Calculated properties

Q: What does r2SCAN ΔSCF on r2SCAN+rVV10 geometries give for a surface Ti atom (bonded to 5 O, and to N of the adsorbate; 0.7 Å below the adsorbate-free surface's top heavy atom) beside intact adsorbed N2H4 on clean anatase-TiO2(101) slab (adsorbed at an areal density of 0.86/nm²) (remark: less sure, as electrons probably drifted into a level that the hole pulls down; less sure for a transition metal in a compound)?
A: The core-level Ti 2p3/2 binding-energy shift (relative to the substrate's own line) is -0.16 eV and the final-state (screening) part of the Ti 2p3/2 shift (relative to the substrate's own line) is 0.06 eV.